| Compound | Space group | Theory | Result |
|---|---|---|---|
| CsRbScInO4 | P2/m | HSE | theoretical energy band gap 4.27 eV |
| monoclinic HfMoS₄ | C2/c | rVV10 | wavenumber of the lowest-lying optical phonon at the Brillouin zone centre (negative if imaginary) -126.7 1/cm |